Task: estimate the HSE06 result for Sr on Hf's site next to a vacancy of O in HfZrO4 (Pc) (polar orthorhombic phase, Hf and Zr in alternate (001) planes, charge -1, spin 1/2, on the O site with 2 Hf and 1 Zr at a mean 2.11 Å, about C1 symmetry, nucleus: Zr with 6 O at 2.03 to 2.24 Å, with the most spin).
Answer: quadrupole coupling eQVzz/h of ⁹¹Zr -51.7 MHz, field-gradient asymmetry η 0.18, net spin on the atom (in its Voronoi cell) 0.325 electrons, net s spin on the atom (in its PAW sphere) 0.033 electrons, net p spin on the atom (in its PAW sphere) 0.007 electrons and net d spin on the atom (in its PAW sphere) 0.141 electrons

Task: estimate the r2SCAN+rVV10 result for a Cl atom (bonded to Si; Cl-Si 2.04 Å; one of 4 alike) of intact adsorbed Si2Cl6 on clean Ge(100)-p(2×2) surface with asymmetric dimers (adsorbate coverage of 0.78 per nm²) (remark: at best metastable, as a reacted form is lower).
Answer: height above the adsorbate-free surface's top heavy atom 4.7 Å

Task: estimate the HSE06 result for Mn on Zr's site in Pb2ZrTiO6 (R3m) (remark: this method missed its lab check on levels).
Answer: zero phonon line (electron capture at charge -1) 2.02 eV, relaxation energy (electron capture at charge -1) 1.70 eV, mean phonon energy (electron capture at charge -1) 61 meV and classical barrier to nonradiative capture (electron capture at charge -1) 0.01 eV

Task: estimate the harmonic transition-state theory on r2SCAN+rVV10//rev-vdW-DF2 result for adsorbed CH3CH(CH3)NC(CH3)NC(CH3)CH3 splitting into adsorbed CH3CH(CH3)NC(CH3)N and CH3CCH3 on θ-CuAl2(101) (Al/Cu-terminated) (remark: the same calculation in rev-vdW-DF2 missed its lab check on barriers).
Answer: log10 of the forward rate constant in s⁻¹ (200 °C) 5.2, log10 of the forward rate constant in s⁻¹ (300 °C) 6.8, log10 of the forward rate constant in s⁻¹ (400 °C) 7.9, log10 of the backward rate constant in s⁻¹ (300 °C, per site at unit coverages) 3.3 and log10 of the reaction probability per collision from the gas (300 °C) 0.0

Task: estimate the HSE06 result for an As dangling bond (backed by one Al, one Ga and one In) with added Br near the interface of Al2O3 on As-terminated In0.5Ga0.5As(001) (0.8 Å into In0.5Ga0.5As from its As-terminated (001) underside, which forms interface 2 with Al2O3) (remark: one site in one model; the defect moves or rebonds away from this site; the site was built around H, so may be tight; a lower structure may be missing; the passivant doesn't stay bonded at the defect; not checked against measurements).
Answer: binding energy (positive if bound) relative to a free Br atom (Fermi level at the VBM of In0.5Ga0.5As) 1.73 eV and binding energy (positive if bound) relative to a free Br atom (Fermi level at mid-gap of In0.5Ga0.5As) 2.25 eV

Q: What does transition-state theory on rev-vdW-DF2//r2SCAN+rVV10 give for the ligand transfer F* + SOCl2 → Cl* + SOFCl, which hands Cl to the added Al atom (originally bonded to 5 F) on α-AlF3(01-12) plus one AlF3 unit (lateral cell area of 1.92 nm²) (remark: r2SCAN+rVV10 missed its lab check on barriers; a lower path may exist; the barrier may be largely the molecule's release from another site)?
A: The log10 of the rate of crossing the barrier in s⁻¹ (from the gas at 1 Torr, per free site, 250 °C) is -12.1, the log10 of the rate of crossing the barrier in s⁻¹ (from the gas at 1 Torr, per free site, 350 °C) is -10.0, the log10 of the rate constant of crossing the barrier in s⁻¹ (from the adsorbed state, 150 °C) is -16.5, the log10 of the rate constant of crossing the barrier in s⁻¹ (from the adsorbed state, 250 °C) is -10.8 and the log10 of the rate constant of crossing the barrier in s⁻¹ (from the adsorbed state, 350 °C) is -6.9.

Task: estimate the r2SCAN+rVV10 result for the band of the antisymmetric C-H stretch of CH3 bonded to N (the 2nd highest in wavenumber of 3 such; 2 modes per cell) at the reacting site before the step O-H* + (O)2Hf(NEtMe)2* → (O)3Hf(NEtMe)* + HNEtMe (earlier: Hf(NEtMe)4 binds at O-H and loses NEtMe as HNEtMe, then the grafted group loses NEtMe as HNEtMe to another O-H) on amorphous SiO2 slab bearing 4.1 OH per square nanometer of surface (lateral cell size 1.5 nm²) (remark: such values missed their lab check in r2SCAN+rVV10; one small patch, and a learned potential made the glass).
Answer: harmonic wavenumber (intensity-weighted mean) 3043 cm-1, anharmonic wavenumber (Morse estimate) 2910 cm-1 and harmonic wavenumber with D in place of H 2256 cm-1

Q: What does r2SCAN+rVV10//rev-vdW-DF2 give for CH3C(CH2)OH adsorbed on Al/Ru-terminated RuAl(110) (remark: the same calculation in rev-vdW-DF2 missed its lab check; the slab's lower magnetic state isn't used)?
A: The adsorption energy (negative if bound) is -1.58 eV and the formation energy (against CH4(g), H2O(g) and H2(g)) is 2.14 eV.

Q: What does r2SCAN on r2SCAN+rVV10 geometries give for a surface Hf atom (bonded to 4 O and 2 F, and to Br of the adsorbate; 1.1 Å below the adsorbate-free surface's top heavy atom) beside intact adsorbed HBr on fluorinated (001) surface of monoclinic HfO2 with a bridging F coverage of 7.6 nm⁻² (adsorbate coverage of 0.95 per nm²) (remark: one of several forms of this termination; the surface is metastable, as it has a lower form; at best metastable, as a reacted form is lower)?
A: The Bader charge of Hf (ground state) is 2.64 e and the Bader charge of Hf (with the core hole, counting its charge) is 2.79 e.

Q: What does DD-PBE0 on HSE06 geometries give for the Ga-Zn pair (Ga(Al)–Zn(Al)) in 2H-AlN (charge +1, spin 1, about Cs symmetry, nucleus: Al with 4 N at 1.87 to 1.90 Å, 3.75 Å from the atom with the most spin, mean of 2 alike) (remark: the isotropic part lacks core polarization)?
A: The isotropic ²⁷Al hyperfine coupling a is -12.4 MHz and the axial ²⁷Al hyperfine coupling b (A∥ = a + 2b) is 0.63 MHz.

Task: estimate the r2SCAN+rVV10 result for the reaction SiCl3* → SiCl2* + Cl* (further dissociation; following Si2Cl6 → SiCl3* + SiCl3*; the grafted Si is bonded to one N of the surface; SiCl3 = trichlorosilyl) on bare β-Si3N4(0001) (1.50 nm² slab cell) (remark: the starting surface has a lower form).
Answer: zero-point correction to the activation barrier -0.02 eV

Q: What does r2SCAN on r2SCAN+rVV10 geometries give for an N atom (in C6H14N; bonded to 2 C, and to In of the surface) of the adsorbed product of the step SiH3(NiPr2) → SiH3* + NiPr2* on clean (110) surface of InAs (adsorbate coverage of 0.64 per nm²) (remark: the product may have lower forms)?
A: The Bader charge of N (ground state) is -1.24 e, the Bader charge of N (with the core hole, counting its charge) is -1.18 e and the adsorbate's gain of Bader electrons with the core hole (which overstates the charge transfer) is 0.34.

Task: estimate the G0W0@ωB97X-D3(BJ)//ωB97X-D3(BJ) result for gaseous ZrO(OH) (name: hydroxooxozirconium) (remark: not checked against measurements).
Answer: binding energy of occupied level 7 (counted from the highest, with levels of like energy grouped) 25.7 eV, binding energy of occupied level 8 (counted from the highest, with levels of like energy grouped) 30.0 eV, binding energy of occupied level 9 (counted from the highest, with levels of like energy grouped) 37.5 eV and binding energy of occupied level 10 (counted from the highest, with levels of like energy grouped) 38.0 eV

Q: What does HSE06 give for Se on O's site in tetragonal BaTiO3 (P4mm) (on the 1b site with 2 Ti neighbours at a mean 2.05 Å, with the pure elements as reservoirs) (remark: the perfect host is probably unstable at 0 K; not checked against measurements)?
A: The formation energy with Fermi level in mid gap is 5.36 eV, the most stable charge with Fermi level in mid gap is 0.00 e, the formation energy with Fermi level at valence band top (charge +4) is -0.14 eV, the formation energy with Fermi level at valence band top (charge +2) is 2.36 eV and the formation energy with Fermi level at valence band top (charge 0) is 5.36 eV.

Task: estimate the ωB97M-V/SMD//B3LYP-D4 result for the third transition state in the aqueous cleavage of the Ge-Ge bond of Ge(GeH3)(OH)2-GeH3 (a cluster model of germanium) by F⁻ (4 further explicit waters, etchant at 1 mol/L, associative path; at this point: H transfer).
Answer: intrinsic atomic orbital charge on the central Ge 1.35 e and intrinsic atomic orbital charge on the leaving Ge -0.10 e

Q: What does rev-vdW-DF2 give for MoCl4* → MoCl3* + Cl* on I-precovered, Si-terminated tetragonal MoSi2(112) (5.6 I/nm²) (simulation cell of 1.24 nm² in the surface plane) (remark: this method missed its lab check on clean surfaces' barriers; the barrier may be too high, as the path starts above the reactants' lowest state; the saddle has no imaginary mode on a rigid slab; the surface itself rearranges; the layer rearranges into a higher form than its reference, and a lower one may exist; the search may have missed a lower arrangement of the layer)?
A: The energy of the transition state relative to the gas-phase reactant is -0.02 eV and the energy of the transition state less that on the clean surface, both relative to the gas is 2.63 eV.

Task: estimate the collision-limit rate theory on ωB97M-V//ωB97X-D3(BJ) result for the gas-phase reaction Ga(NH2)F2 + NH3 → Ga(NH2)2F + HF (remark: this method missed its lab check on rates; no saddle was found, and the real rate may be far lower; the pair may be trapped as a complex).
Answer: log10 of an upper bound on the reaction probability per collision (100 °C, high-pressure limit) -5.6, log10 of an upper bound on the reaction probability per collision (200 °C, high-pressure limit) -4.3, log10 of an upper bound on the reaction probability per collision (300 °C, high-pressure limit) -3.4 and log10 of an upper bound on the reaction probability per collision (400 °C, high-pressure limit) -2.8

Task: estimate the r²SCAN result for interstitial B in MoP (P-6m2) (most stable site, B next to 3 P and 6 Mo, B taken from α-rhombohedral B) (remark: not checked against measurements).
Answer: solution energy (without zero-point energy) 2.47 eV

Q: What does r2SCAN+rVV10//rev-vdW-DF2 give for the dissociation step *CHCH(CH)O → *CHCHO + *CH on the (100) facet of Rh (remark: the same calculation in rev-vdW-DF2 missed its lab check)?
A: The activation barrier from the adsorbed reactant is 0.45 eV.

Q: What does LDA give for anatase TiO2:Y,V (1 Y and 1 V at Ti sites, 16-formula-unit cell) (lowest in energy of the arrangements tried, relaxed to σ_ij = 0, P1 space group, ideal anatase frame with a ≤ b, one domain, fixed-strain response at 0 K) (remark: the same calculation in r2SCAN+rVV10 missed its lab check; seems to include a switch that may be irreversible; the cell is polar, so this may be a frozen ferroelectric's response)?
A: The permittivity between fields of ±1 MV/cm (along b) is 102, the polarization induced by 1 MV/cm (along b, in the stiffer sense) is 6.08 μC/cm², the energy density stored at 1 MV/cm (along b, in the stiffer sense) is 2.59 J/cm³, the polarization induced by 1 MV/cm (along b, in the softer sense) is 11.86 μC/cm² and the energy density stored at 1 MV/cm (along b, in the softer sense) is 2.97 J/cm³.

Task: estimate the LAK on r2SCAN geometries result for an O atom (bonded to 2 Ga and 1 Zn at 1.81 to 1.91 Å) in a-In–Ga–Zn–O with cation ratio In:Ga:Zn = 1:4:1 (quenched sample no. 4, free of defects) (remark: such values missed their lab check; a learned potential made the glass).
Answer: quadrupole coupling C_Q of ¹⁷O 5.61 MHz

Q: What does HISS give for a B-vacancy complex (B(C)–V(C)) in diamond (C) (total magnetic moment 0 μB for q = +1 and 1 μB for q = 0)?
A: The mass-weighted displacement ΔQ between the charge states (+1/0) is 0.33 amu^½ Å and the largest displacement of an atom between the charge states (+1/0) is 0.04 Å.

Q: What does HSE06 on r2SCAN geometries give for an O atom (bonded to 2 In and 2 Zn; 3.70 Å from the defect) at interstitial H (charge -1; as H on metal; nearest metals Zn at 1.6 Å, In at 1.9 Å, Zn at 2.1 Å, Zn at 2.6 Å and Zn at 3.2 Å) in amorphous In-Zn oxide (In:Zn = 1:2) (remark: such values missed their lab check; a learned potential made the glass; usually not the lowest form at this charge)?
A: The quadrupole coupling C_Q of ¹⁷O is 2.67 MHz.

Task: estimate the LC-ωPBE-D3(BJ)/SMD//B3LYP-D4 result for the aqueous cleavage of the Si-N bond of Si(NHSiH3)F2-NHSiH3 (a cluster model of silicon nitride) by HF with HCl (3 further explicit waters, etchant at 1 mol/L, its parts already together, an alternative to the lowest path found, associative path) (remark: this method missed its lab check; ωB97M-V's Si-N barriers are far below those from measured etch rates).
Answer: Gibbs energy barrier at 25 °C (largest rise from the reactants or any minimum reached first) 61.1 kJ/mol